According to rev-vdW-DF2, the reaction Ru(acac)2(CO)2* → Ru(acac)2(CO)* + CO* on Ru(0001) precovered with 7.5 H per nm² (1.59 nm² cell, acac: acetylacetonate) has a d_TS(Ru-C), breaking bond of 2.54 Å, a ν_imag of the transition state (magnitude, slab frozen) of 102 cm-1, a net Bader charge on the adsorbate in the activated complex of -1.04 e and a ZPVE correction to the forward barrier height of -0.02 eV.